First-principles data

We ran r²SCAN on CaNi2Sb2 [C2/m] and found that its ħω_p is 4.51 eV, its square root of the mean-square Fermi velocity is 5.84 ×10⁵ m/s, its product of electrical resistivity ρ and carrier mean free path λ is 14.6 ×10⁻¹⁶ Ω m², its minimum unscreened plasma frequency is 4.23 eV, its Drude plasma energy (maximum over directions) is 4.95 eV and its resistivity–mean free path product along the best axis is 13.4 ×10⁻¹⁶ Ω m².
When orthorhombic HfFeZn2 [#63] is calculated with r²SCAN, the ħω_p is 3.71 eV, the square root of the mean-square Fermi velocity is 3.73 ×10⁵ m/s, the product of electrical resistivity ρ and carrier mean free path λ is 14.7 ×10⁻¹⁶ Ω m², the minimum unscreened plasma frequency is 3.67 eV, the Drude plasma energy (maximum over directions) is 3.74 eV and the resistivity–mean free path product along the best axis is 14.0 ×10⁻¹⁶ Ω m².
When Y2ScCu3 [P4/mmm] is calculated with r²SCAN, the ħω_p is 4.97 eV, the square root of the mean-square Fermi velocity is 5.69 ×10⁵ m/s, the product of electrical resistivity ρ and carrier mean free path λ is 11.7 ×10⁻¹⁶ Ω m², the minimum unscreened plasma frequency is 4.45 eV, the Drude plasma energy (maximum over directions) is 5.21 eV and the resistivity–mean free path product along the best axis is 10.4 ×10⁻¹⁶ Ω m².
When PdF3 [P321] is calculated with r²SCAN, the ħω_p is 1.59 eV, the square root of the mean-square Fermi velocity is 2.47 ×10⁵ m/s, the product of electrical resistivity ρ and carrier mean free path λ is 51.4 ×10⁻¹⁶ Ω m², the minimum unscreened plasma frequency is 1.47 eV, the Drude plasma energy (maximum over directions) is 1.81 eV and the resistivity–mean free path product along the best axis is 42.0 ×10⁻¹⁶ Ω m².
We ran r²SCAN on monoclinic RhZn2Ge2 [#12] and found that its ħω_p is 4.71 eV, its square root of the mean-square Fermi velocity is 6.89 ×10⁵ m/s, its product of electrical resistivity ρ and carrier mean free path λ is 16.6 ×10⁻¹⁶ Ω m², its minimum unscreened plasma frequency is 3.28 eV, its Drude plasma energy (maximum over directions) is 5.77 eV and its resistivity–mean free path product along the best axis is 11.5 ×10⁻¹⁶ Ω m².
We ran r²SCAN on tetragonal HfVGa [#139] and found that its ħω_p is 2.95 eV, its square root of the mean-square Fermi velocity is 3.74 ×10⁵ m/s, its product of electrical resistivity ρ and carrier mean free path λ is 22.8 ×10⁻¹⁶ Ω m², its minimum unscreened plasma frequency is 2.80 eV, its Drude plasma energy (maximum over directions) is 3.24 eV and its resistivity–mean free path product along the best axis is 20.3 ×10⁻¹⁶ Ω m².
We ran r²SCAN on orthorhombic BaPd5Ge2 [#71] and found that its ħω_p is 3.88 eV, its square root of the mean-square Fermi velocity is 4.80 ×10⁵ m/s, its product of electrical resistivity ρ and carrier mean free path λ is 16.7 ×10⁻¹⁶ Ω m², its minimum unscreened plasma frequency is 3.31 eV, its Drude plasma energy (maximum over directions) is 4.69 eV and its resistivity–mean free path product along the best axis is 12.3 ×10⁻¹⁶ Ω m².
We ran r²SCAN on tetragonal MgCu4Zn8 [#87] and found that its ħω_p is 7.84 eV, its square root of the mean-square Fermi velocity is 12.3 ×10⁵ m/s, its product of electrical resistivity ρ and carrier mean free path λ is 10.1 ×10⁻¹⁶ Ω m², its minimum unscreened plasma frequency is 7.78 eV, its Drude plasma energy (maximum over directions) is 7.87 eV and its resistivity–mean free path product along the best axis is 10.1 ×10⁻¹⁶ Ω m².
When monoclinic Sr3Ga2Si4 [#12] is calculated with r²SCAN, the ħω_p is 1.35 eV, the square root of the mean-square Fermi velocity is 3.88 ×10⁵ m/s, the product of electrical resistivity ρ and carrier mean free path λ is 115 ×10⁻¹⁶ Ω m², the minimum unscreened plasma frequency is 0.92 eV, the Drude plasma energy (maximum over directions) is 1.55 eV and the resistivity–mean free path product along the best axis is 87.3 ×10⁻¹⁶ Ω m².
When monoclinic CoPdPt [#12] is calculated with r²SCAN, the ħω_p is 5.76 eV, the square root of the mean-square Fermi velocity is 4.82 ×10⁵ m/s, the product of electrical resistivity ρ and carrier mean free path λ is 8.45 ×10⁻¹⁶ Ω m², the minimum unscreened plasma frequency is 5.31 eV, the Drude plasma energy (maximum over directions) is 6.32 eV and the resistivity–mean free path product along the best axis is 7.00 ×10⁻¹⁶ Ω m².
When rhombohedral Mg6Ga8Al [#148] is calculated with r²SCAN, the ħω_p is 5.96 eV, the square root of the mean-square Fermi velocity is 8.49 ×10⁵ m/s, the product of electrical resistivity ρ and carrier mean free path λ is 12.5 ×10⁻¹⁶ Ω m², the minimum unscreened plasma frequency is 5.84 eV, the Drude plasma energy (maximum over directions) is 6.01 eV and the resistivity–mean free path product along the best axis is 12.3 ×10⁻¹⁶ Ω m².
We ran r²SCAN on IrAl5 [I4/mcm] and found that its ħω_p is 2.46 eV, its square root of the mean-square Fermi velocity is 3.89 ×10⁵ m/s, its product of electrical resistivity ρ and carrier mean free path λ is 34.3 ×10⁻¹⁶ Ω m², its minimum unscreened plasma frequency is 2.20 eV, its Drude plasma energy (maximum over directions) is 2.59 eV and its resistivity–mean free path product along the best axis is 31.9 ×10⁻¹⁶ Ω m².